Computed values

orthorhombic Ti₂HfVSi₈ [C222, #21] / rev-vdW-DF2 / density of states N(E) averaged over approximately EF ± 0.4 eV: 0.310 states/eV per atom
B3AlN3As [P3m1] / PBE+D3(BJ) (remark: doubtful: it includes the strain energy of another functional's geometry) / ΔEf: -0.80 eV per atom